{"formula": "YbMnSb2", "sg": "P4/nmm", "case": "spins up-down-up-down", "xc": "PBEsol", "mean nearest-neighbor separation [Å]": 2.859}
{"formula": "tetragonal RhCo3Al4", "sg": "#123", "case": "+2.25% uniaxial strain along [001], other dimensions held", "xc": "r2SCAN", "mean nearest-neighbor separation [Å]": 2.487, "shortest Rh–neighbor distance in the first coordination shell [Å]": 2.568, "longest Rh–neighbour distance in the first coordination sphere [Å]": 2.991}
{"formula": "orthorhombic HfTi2GeO8", "sg": "#65", "case": "on the lattice of HfSn2GeO8", "xc": "r2SCAN", "mean nearest-neighbor separation [Å]": 1.986, "average distance from the Ti site to its 6 nearest neighbors [Å]": 2.021}
{"formula": "LaNiO3", "sg": "R-3c", "case": "+2.4% uniaxial strain along [1-100], other dimensions held", "xc": "r2SCAN", "mean nearest-neighbor separation [Å]": 2.047, "shortest Ni–neighbor distance in the first coordination shell [Å]": 1.935, "longest Ni–neighbour distance in the first coordination sphere [Å]": 1.952}
{"formula": "rhombohedral Mg4Ge3Se5Te2", "sg": "#160", "case": "on the lattice of Mg4Sn3Se5Te2", "xc": "r2SCAN", "mean nearest-neighbor separation [Å]": 2.896, "average distance from the Ge site to its 6 nearest neighbors [Å]": 2.964}
{"formula": "cubic Li2CdSi", "sg": "#216", "case": "on the lattice of Li2ZnSi", "xc": "r2SCAN", "mean nearest-neighbor separation [Å]": 2.599, "average distance from the Cd site to its 8 nearest neighbors [Å]": 2.599}
{"formula": "monoclinic Pd2CoSn4", "sg": "#12", "case": "+3% biaxial strain in the (001) plane, other dimensions held", "xc": "r2SCAN", "mean nearest-neighbor separation [Å]": 2.641, "shortest Pd–neighbor distance in the first coordination shell [Å]": 2.748, "longest Pd–neighbour distance in the first coordination sphere [Å]": 3.630}
{"formula": "triclinic C10H8Cl2CuI2N2", "sg": "#2", "case": "+1.5% uniaxial strain along [100], other dimensions held", "xc": "r²SCAN+D3(BJ)", "mean nearest-neighbor separation [Å]": 1.341, "shortest C–neighbor distance in the first coordination shell [Å]": 1.081, "longest C–neighbour distance in the first coordination sphere [Å]": 1.388}
{"formula": "Ca2Co2Cu", "sg": "Immm", "case": "spins up-up-down", "xc": "PBEsol", "mean nearest-neighbor separation [Å]": 2.575}
{"formula": "Ti2Nb3Ru5", "sg": "P4/mmm", "case": "+3% shear strain between [001] and [110]", "xc": "r2SCAN", "mean nearest-neighbor separation [Å]": 2.647, "shortest Ru–neighbor distance in the first coordination shell [Å]": 2.614, "longest Ru–neighbour distance in the first coordination sphere [Å]": 3.334}
{"formula": "orthorhombic Co5Ni3", "sg": "#65", "case": "+2.25% uniaxial strain along [100], other dimensions held", "xc": "r2SCAN", "mean nearest-neighbor separation [Å]": 2.464, "shortest Ni–neighbor distance in the first coordination shell [Å]": 2.455, "longest Ni–neighbour distance in the first coordination sphere [Å]": 2.516}
{"formula": "TaMoRu3Co3", "sg": "P-4m2", "case": "+1.5% shear strain between [100] and [001]", "xc": "r2SCAN", "mean nearest-neighbor separation [Å]": 2.608, "shortest Ta–neighbor distance in the first coordination shell [Å]": 2.603, "longest Ta–neighbour distance in the first coordination sphere [Å]": 2.651}
{"formula": "tetragonal Fe2Co2Al3Si", "sg": "#123", "case": "+2% uniaxial strain along [001], other dimensions held", "xc": "PBEsol", "mean nearest-neighbor separation [Å]": 2.417, "shortest Fe–neighbor distance in the first coordination shell [Å]": 2.436, "longest Fe–neighbour distance in the first coordination sphere [Å]": 2.472}
{"formula": "Li2BaGeSTeSe2", "sg": "Cm", "case": "on the lattice of Li2BaSiSTeSe2", "xc": "HSE06", "mean nearest-neighbor separation [Å]": 2.466, "average distance from the Ge site to its 4 nearest neighbors [Å]": 2.369}
{"formula": "Sr3Zn4Si2", "sg": "C2/m", "case": "+2.25% biaxial strain in the (001) plane, other dimensions held", "xc": "r2SCAN", "mean nearest-neighbor separation [Å]": 2.773, "shortest Sr–neighbor distance in the first coordination shell [Å]": 3.297, "longest Sr–neighbour distance in the first coordination sphere [Å]": 3.491}
{"formula": "Cs2K2Zn4Sb3P", "sg": "Cm", "case": "+2.4% uniaxial strain along [001], other dimensions held", "xc": "HSE06", "mean nearest-neighbor separation [Å]": 2.958, "shortest Cs–neighbor distance in the first coordination shell [Å]": 3.863, "longest Cs–neighbour distance in the first coordination sphere [Å]": 4.602}
{"formula": "CdHgSTe", "sg": "P3m1", "case": "+1.5% biaxial strain in the (11-20) plane, other dimensions held", "xc": "r2SCAN", "mean nearest-neighbor separation [Å]": 2.664, "shortest Hg–neighbor distance in the first coordination shell [Å]": 2.597, "longest Hg–neighbour distance in the first coordination sphere [Å]": 2.812}
{"formula": "trigonal BaMoBiO6", "sg": "#149", "case": "on the lattice of BaMoSbO6", "xc": "r2SCAN", "mean nearest-neighbor separation [Å]": 2.029, "average distance from the Bi site to its 6 nearest neighbors [Å]": 2.139}
{"formula": "trigonal AgSnSb", "sg": "#156", "case": "+1% biaxial strain in the (0001) plane, other dimensions held", "xc": "r2SCAN", "mean nearest-neighbor separation [Å]": 2.950, "shortest Sn–neighbor distance in the first coordination shell [Å]": 2.981, "longest Sn–neighbour distance in the first coordination sphere [Å]": 2.987}
{"formula": "orthorhombic Ge3SeTe2", "sg": "#59", "case": "+2.4% uniaxial strain along [100], other dimensions held", "xc": "r2SCAN", "mean nearest-neighbor separation [Å]": 2.738, "shortest Te–neighbor distance in the first coordination shell [Å]": 2.851, "longest Te–neighbour distance in the first coordination sphere [Å]": 3.148}
{"formula": "orthorhombic YAsTe", "sg": "#62", "case": "+3% shear strain between [001] and [100]", "xc": "r2SCAN", "remark": "doubtful: the cells may differ in a second way, such as a distortion that only some of them made, so their differences needn't come from the stated change", "mean nearest-neighbor separation [Å]": 2.904, "shortest Y–neighbor distance in the first coordination shell [Å]": 3.036, "longest Y–neighbour distance in the first coordination sphere [Å]": 3.378}
{"formula": "rhombohedral CaInBr3", "sg": "#160", "case": "on the lattice of CaInCl3", "xc": "HSE06", "mean nearest-neighbor separation [Å]": 2.806, "average distance from the Br site to its 3 nearest neighbors [Å]": 2.886}
{"formula": "A15 V3Ir", "sg": "Pm-3n", "case": "+4.5% shear strain between [110] and [001]", "xc": "r2SCAN", "mean nearest-neighbor separation [Å]": 2.443, "shortest Ir–neighbor distance in the first coordination shell [Å]": 2.629, "longest Ir–neighbour distance in the first coordination sphere [Å]": 2.695}
{"formula": "Zr4Au4AlGa3", "sg": "P-43m", "case": "+3% uniaxial strain along [001], other dimensions held", "xc": "HSE06", "mean nearest-neighbor separation [Å]": 2.733, "shortest Zr–neighbor distance in the first coordination shell [Å]": 2.733, "longest Zr–neighbour distance in the first coordination sphere [Å]": 2.758}
{"formula": "SrAgAl3Ga3", "sg": "P4mm", "case": "-1.5% biaxial strain in the (100) plane, other dimensions held", "xc": "r2SCAN", "mean nearest-neighbor separation [Å]": 2.660, "shortest Ag–neighbor distance in the first coordination shell [Å]": 2.583, "longest Ag–neighbour distance in the first coordination sphere [Å]": 2.651}
{"formula": "anticotunnite magnesium germanide", "case": "+1.6% biaxial strain in the (001) plane, other dimensions held", "xc": "r2SCAN", "mean nearest-neighbor separation [Å]": 2.707, "shortest Ge–neighbor distance in the first coordination shell [Å]": 2.659, "longest Ge–neighbour distance in the first coordination sphere [Å]": 3.135}
{"formula": "Ni6IrPt", "sg": "P4/mmm", "case": "on the lattice of Rh6IrPt", "xc": "r2SCAN", "mean nearest-neighbor separation [Å]": 2.679, "average distance from the Ni site to its 12 nearest neighbors [Å]": 2.707}
{"formula": "tetragonal V2CoIrSi2", "sg": "#115", "case": "on the lattice of Nb2CoIrSi2", "xc": "HSE06", "mean nearest-neighbor separation [Å]": 2.467, "d_avg (V site to first-shell neighbours) [Å]": 2.696}
{"formula": "AgAl", "sg": "Pm-3m", "case": "on the lattice of AgIn", "xc": "r2SCAN", "mean nearest-neighbor separation [Å]": 2.997, "average distance from the Al site to its 8 nearest neighbors [Å]": 2.997}
{"formula": "CaIrAl4Si2", "sg": "P4/mmm", "case": "+1.2% shear strain between [100] and [001]", "xc": "r2SCAN", "mean nearest-neighbor separation [Å]": 2.546, "shortest Ca–neighbor distance in the first coordination shell [Å]": 3.143, "longest Ca–neighbour distance in the first coordination sphere [Å]": 3.497}
{"formula": "tetragonal Sn4CdTe5", "sg": "#79", "case": "on the lattice of Sn4GeTe5", "xc": "PBEsol", "mean nearest-neighbor separation [Å]": 3.057, "average distance from the Cd site to its 6 nearest neighbors [Å]": 3.055}
{"formula": "monoclinic BaV3O8", "sg": "#12", "case": "+2% biaxial strain in the (001) plane, other dimensions held", "xc": "r2SCAN", "mean nearest-neighbor separation [Å]": 1.815, "shortest V–neighbor distance in the first coordination shell [Å]": 1.663, "longest V–neighbour distance in the first coordination sphere [Å]": 1.923}